First-principles data

Crystal	Space group	Case	Theory	Remark	Result
VSiTe	P4/nmm	-	rMS-RPBEl	-	density of states within about 0.2 eV of the Fermi level 0.630 states/eV per atom
hashemite (barium chromate(VI))	-	(100) slab, 13.5 Å thick	rMS-RPBEl	doubtful: it includes the strain energy of another functional's geometry	surface energy 0.31 J/m2
InSn3Te4	P4/mmm	neutral In vacancy, 32-atom cell	HSE03	-	density of states within about 0.4 eV of the Fermi level 0.214 states/eV per atom
W4MoC5	P-6m2	Ta_{W} (site 1 of 2), 1 out of 16	MACE-MPA-0 (machine-learned potential)	-	substitution energy -0.24 eV
Y3Sn7(100) surface	Cmmm	8.7 Å thick	LDA	-	density of states within about 0.2 eV of the Fermi level 0.380 states/eV per atom
Pd2Hf3Si4	C2/m	-	HSE06	-	volume 16.2 Å³/atom
BaSrMg2In6	C222	-	BLYP	-	energy of formation -0.39 eV/atom
Cd5HgS3Se3	Cm	-	LDA	-	mean electron mass 0.05 m_e
AsSBr	P2_1/m	-	r²SCAN+D3(BJ)	doubtful	mean electron mass 0.39 m_e
NiAu7	Fm-3m	neutral Au vacancy (next to 12 Au), 32-atom cell	PBEsol	doubtful: the average over energy may be far from the value at the Fermi level itself, and can even change the other way	density of states within about 0.4 eV of the Fermi level 0.544 states/eV per atom
Ac2O3 (actinium sesquioxide)	P-3m1	-	HSE06	-	computed widest gap near the Fermi level 4.967 eV; computed gap between filled and empty levels 4.967 eV
YSc2AlN4	R-3m	V_{N}⁰ (next to 3 Sc and 3 Y), calculated in a cell of 32 atoms	HSE06	-	computed widest gap near the Fermi level 0.648 eV; computed gap between filled and empty levels 0.000 eV
Ba4IrCuZn2(11-20) surface	P-6m2	4.4 Å thick	r2SCAN	-	work function 2.39 eV
Ni2SeTe2(001) surface	P-1	9.9 Å thick	HSEsol	-	work function 4.92 eV
La3GeN(100) surface	P4/mbm	10.5 Å thick	r²SCAN+rVV10+SOC	-	computed band gap 0.00 eV
Y2Ni6B(111) surface	Fm-3m	8.9 Å thick	PBEsol	-	work function 3.78 eV
GeSb2Te4 (GST-124)	R3m	Tl_{Ge}, 1 out of 4	rVV10	-	substitution energy 0.11 eV
VRu2Zn	P4/mmm	neutral V vacancy, 32-atom cell	PBEsol	-	density of states within about 0.4 eV of the Fermi level 0.841 states/eV per atom
ZrRhCuIn	-	(110) surface slab, ~9 Å thick, outermost Cu replaced by Ag	r2SCAN	-	density of states within about 0.2 eV of the Fermi level 0.682 states/eV per atom
beta-lutetium disilicate	-	Cu_{Si}, 1 out of 6	HSE06	-	lattice constant a 6.796 Å; lattice constant b 8.906 Å; lattice constant c 4.768 Å; mean distance from the doped site to its 4 nearest neighbours 1.781 Å; change in volume per atom 1.559 %
Cd2STe(11-20) surface	R3m	4.4 Å thick	HSE06	-	ionization energy 6.22 eV
In2GaAl2As5(010) surface	Imm2	6.2 Å thick	HSE06	-	ionization energy 5.40 eV
Y10Ga3As3	P-62m	Hf_{Y} (8-fold site), x_Hf = 5%	r2SCAN	-	density of states within about 0.4 eV of the Fermi level 0.629 states/eV per atom
Te (tellurium)	Pm-3m	(001) slab, 16.2 Å thick	PET-OMAD-S (machine-learned potential)	-	surface energy 0.16 J/m2